formula  symmetry  theory  result
TaWS3Se  Cm  PBE+D3(BJ)  electronic density of states near the Fermi level (within about 0.4 eV) 0.411 states/eV per atom
Ir4Eu2Mg17  I-42m  PBE+U  a-axis length 10.09 Å; unit cell dimension c 9.995 Å